First-principles data

According to r2SCAN+D4, ordered NTe<sub>0.5</sub>S<sub>1.5</sub> in Pnma, No. 62 has a volume of 22.9 A^3/atom. According to r2SCAN+U, Ni7O8 in P-3m1 has an enthalpy of formation of -1.11 eV per atom. At the GW (G₀W₀@HSE06) level, CsAu<sub>2</sub>As in Imma, No. 74 (start: HSE06) shows a calculated band gap of 2.25 eV. According to r2SCAN+U, CrWCl6 in R3 has a calculated band gap of 1.30 eV. According to r2SCAN, Ni3O4 in Fd-3m has a calculated band gap of 0.00 eV. According to r2SCAN, Cs<sub>2</sub>CoVO<sub>5</sub> in P2<sub>1</sub>, No. 4 has a maximum local moment m<sub>max</sub> of 2.59 μB, a magnetisation μ<sub>0M</sub> of 0.00 T and an energy of the lowest non-ferromagnetic order relative to the ferromagnetic state of -176 meV per magnetic atom. According to r2SCAN+rVV10, PdSeS in Pc, No. 7 has an enthalpy of formation of -0.32 eV per atom. At the r2SCAN level, LaAu<sub>2</sub>Sb in R-3m, No. 166 (treated as non-magnetic) shows a bulk modulus B<sub>0</sub> of 82 GPa. At the PBE level, BeFeF<sub>4</sub> in Cmcm, No. 63 shows a maximum local moment m<sub>max</sub> of 3.33 μB, a magnetisation μ<sub>0M</sub> of 0.00 T and an energy of the lowest non-ferromagnetic order relative to the ferromagnetic state of -1 meV per magnetic atom. At the r2SCAN level, NaSr<sub>2</sub>LaTe<sub>4</sub> in Cmmm, No. 65 shows a volume of 36.8 A^3/atom. At the r2SCAN+U level, V<sub>4</sub>O<sub>9</sub>(OH) in Aem2, No. 39 shows a ρ<sub>calc</sub> of 3.28 g cm⁻³ and an energy above the convex hull of competing phases of 38 meV per atom. According to r2SCAN+D4, (C4H8S2)(C2I2) in C2/m has a net magnetization of 0.00 Bohr magnetons per atom. According to r2SCAN, Mn2Co6H in Fm-3m has a volume of 10.6 A^3/atom. At the r2SCAN+D4 level, HgI<sub>2</sub> in Cmce, No. 64 shows a net magnetization of 0.00 Bohr magnetons per atom. At the r2SCAN level, U<sub>5</sub>As<sub>2</sub>S<sub>3</sub> in R-3m, No. 166 shows a calculated band gap of 0.00 eV. According to r2SCAN+rVV10, (NH<sub>4</sub>)<sub>2</sub>TcCl<sub>6</sub> in Fm-3m, No. 225 has a maximum local moment m<sub>max</sub> of 2.06 μB, a magnetisation μ<sub>0M</sub> of 0.00 T and an energy of the lowest non-ferromagnetic order relative to the ferromagnetic state of -12 meV per magnetic atom.